Computed values

Formula  Symmetry  Method  Bulk elastic modulus [GPa]
PtZn3  Cm  DFT (r2SCAN)  135
ZrZnGa2  P4/mmm  DFT (r2SCAN)  112
Na3Pd4Sc3Te14  R3m  r²SCAN+rVV10  45
HfO3V  R-3  DFT (r2SCAN)  172
CoFe3N4  P-43m  DFT (r2SCAN)  158
Al8Cu4Y  I4/mmm  DFT (r2SCAN)  114
Al2LiNO2  Pmc2_1  r²SCAN+rVV10  132
MgCdS2  P4/mmm  r²SCAN+rVV10  84
Bi2Cr3O12  C2/c  r²SCAN+rVV10  66
Ba8Bi2O11  P2_1/c  DFT (r2SCAN)  66
Mg4CoV3P16O48  P-1  r²SCAN+U  68
Ca4N4Ti  P-1  DFT (r2SCAN)  97
LuThMn18Co20  I4/m  DFT (r2SCAN)  183
AlLiO4SrZn  I-4  DFT (r2SCAN)  99
hexagonal Al2BaO4  P6_3  DFT (r2SCAN)  92
Mg3SSe2  Immm  r²SCAN+rVV10  72